Computed values

The V_N⁰ defect (next to 2 In and 2 Sc) in ordered In0.25Sc0.5Al0.25N [P-4m2] (32-atom cell) was studied in r²SCAN, where its average outward breathing displacement of the defect's nearest neighbours equals -0.109 angstrom and its maximum displacement of a host atom from its unrelaxed position equals 0.162 angstrom.
The Si_Ge⁰ defect (site 5 of 8) in ordered Sn0.125Si0.375Ge0.5 [P3m1] (48-atom cell) was studied in GGA-PBE, where its average outward breathing displacement of the defect's nearest neighbours equals -0.048 angstrom and its maximum displacement of a host atom from its unrelaxed position equals 0.050 angstrom.
A neutral W-on-Mo antisite (site 2 of 2) in WMo2ReS8 [Pmm2] (24-atom cell) was studied in PBE+D3(BJ) (remark: doubtful: the cells may differ in a second way, such as a distortion that only some of them made, so their differences needn't come from the stated change), where its average outward breathing displacement of the defect's nearest neighbours equals -0.001 angstrom and its maximum displacement of a host atom from its unrelaxed position equals 0.231 angstrom.
A neutral S-on-Ru antisite in pyrite-type RuS2 [Pa-3] (24-atom cell) was studied in r²SCAN, where its average outward breathing displacement of the defect's nearest neighbours equals 0.155 angstrom and its maximum displacement of a host atom from its unrelaxed position equals 0.160 angstrom.
A neutral Al vacancy in Mg2InAl3O8 [R-3m] (28-atom cell) was studied in GGA-PBEsol, where its average outward breathing displacement of the defect's nearest neighbours equals 0.208 angstrom and its maximum displacement of a host atom from its unrelaxed position equals 0.300 angstrom.
A neutral Te vacancy (next to 1 Cd, 1 Mg and 2 Zn) in Mg2CdZnTe4 [Pm] (32-atom cell) was studied in GGA-PBEsol, where its average outward breathing displacement of the defect's nearest neighbours equals -0.041 angstrom and its maximum displacement of a host atom from its unrelaxed position equals 1.345 angstrom.
A neutral Zn vacancy (site 2 of 5) in MgZn5O6 [Cm] (36-atom cell) was studied in r²SCAN, where its average outward breathing displacement of the defect's nearest neighbours equals 0.280 angstrom and its maximum displacement of a host atom from its unrelaxed position equals 0.578 angstrom.
The V_Mg⁰ defect in MgO [P4_2/mnm] (32-atom cell) was studied in DFT-LDA, where its average outward breathing displacement of the defect's nearest neighbours equals 0.230 angstrom and its maximum displacement of a host atom from its unrelaxed position equals 0.334 angstrom.
A neutral Ru vacancy in ReRu3 [P63/mmc] (24-atom cell) was studied in GGA-PBEsol, where its average outward breathing displacement of the defect's nearest neighbours equals -0.018 angstrom and its maximum displacement of a host atom from its unrelaxed position equals 0.046 angstrom.
The V_O⁰ defect (next to 3 Al) in ordered In0.5Ga0.5AlO3 [Cm] (30-atom cell) was studied in GGA-PBEsol, where its average outward breathing displacement of the defect's nearest neighbours equals 0.033 angstrom and its maximum displacement of a host atom from its unrelaxed position equals 0.165 angstrom.
A neutral Cd vacancy in wurtzite CdTe [P63mc] (36-atom cell) was studied in GGA-PBEsol, where its average outward breathing displacement of the defect's nearest neighbours equals -0.288 angstrom and its maximum displacement of a host atom from its unrelaxed position equals 0.315 angstrom.
Within r²SCAN, the V_Zr⁰ defect in Hf2ZrC3 [P-3m1] (24-atom cell) is found to have an average outward breathing displacement of the defect's nearest neighbours of 0.102 angstrom and a maximum displacement of a host atom from its unrelaxed position of 0.104 angstrom.
Within GGA-PBEsol, a neutral Al vacancy (site 3 of 3) in GaAl2P3 [C222] (24-atom cell) is found to have an average outward breathing displacement of the defect's nearest neighbours of -0.014 angstrom and a maximum displacement of a host atom from its unrelaxed position of 0.068 angstrom.
The Al_P⁰ defect (site 2 of 6) in InGa4AlP6 [P3m1] (36-atom cell) was studied in r²SCAN, where its average outward breathing displacement of the defect's nearest neighbours equals 0.067 angstrom and its maximum displacement of a host atom from its unrelaxed position equals 0.211 angstrom.
A neutral Ga vacancy in GaP [R-3m] (28-atom cell) was studied in GGA-PBEsol, where its average outward breathing displacement of the defect's nearest neighbours equals -0.028 angstrom and its maximum displacement of a host atom from its unrelaxed position equals 0.511 angstrom.
Within GGA-PBE, a neutral B vacancy in Ni2B [I4/mcm] (24-atom cell) is found to have an average outward breathing displacement of the defect's nearest neighbours of 0.003 angstrom and a maximum displacement of a host atom from its unrelaxed position of 0.037 angstrom.
The V_O⁰ defect (site 5 of 5) in TaNbO5 [Pm] (28-atom cell) was studied in GGA-PBE, where its average outward breathing displacement of the defect's nearest neighbours equals 0.312 angstrom and its maximum displacement of a host atom from its unrelaxed position equals 0.372 angstrom.
Within GGA-PBEsol, the Al_Sb⁰ defect in In3AlN3Sb [Pmm2] (32-atom cell) is found to have an average outward breathing displacement of the defect's nearest neighbours of -0.084 angstrom and a maximum displacement of a host atom from its unrelaxed position of 0.476 angstrom.
Within GGA-PBE, the Y_Al⁰ defect in YAl2N3 [P-3m1] (24-atom cell) is found to have an average outward breathing displacement of the defect's nearest neighbours of 0.128 angstrom and a maximum displacement of a host atom from its unrelaxed position of 0.158 angstrom.
Within GGA-PBEsol, the V_Hf⁰ defect (site 2 of 2) in ordered Hf0.75Zr0.25O2 [Pmm2] (24-atom cell) is found to have an average outward breathing displacement of the defect's nearest neighbours of 0.183 angstrom and a maximum displacement of a host atom from its unrelaxed position of 0.248 angstrom.
Within DFT-LDA, a neutral As vacancy (next to 1 Al and 3 B) in AlBAs2 [R3m] (28-atom cell) is found to have an average outward breathing displacement of the defect's nearest neighbours of 0.130 angstrom and a maximum displacement of a host atom from its unrelaxed position of 0.635 angstrom.
The V_Ge⁰ defect (site 2 of 2) in SiGe2N4 [P2_1/m] (28-atom cell) was studied in GGA-PBEsol, where its average outward breathing displacement of the defect's nearest neighbours equals 0.050 angstrom and its maximum displacement of a host atom from its unrelaxed position equals 0.182 angstrom.
The V_Hf⁰ defect (next to 6 Te) in ordered HfSe0.5Te1.5 [P3m1] (24-atom cell) was studied in PBE+D3(BJ), where its average outward breathing displacement of the defect's nearest neighbours equals -0.127 angstrom and its maximum displacement of a host atom from its unrelaxed position equals 0.154 angstrom.
A neutral Se-on-W antisite (site 2 of 2) in W3MoSe8 [P-6m2] (36-atom cell) was studied in rev-vdW-DF2, where its average outward breathing displacement of the defect's nearest neighbours equals 0.138 angstrom and its maximum displacement of a host atom from its unrelaxed position equals 0.188 angstrom.